P63/mcm Hf5Si3(0001) on P63/mmc InSe(0001); r2SCAN+rVV10 with HSE06 band edges (remark: this method failed a lab check: a barrier's change between two metals on one substrate); electron barrier 0.67 eV; hole barrier 0.45 eV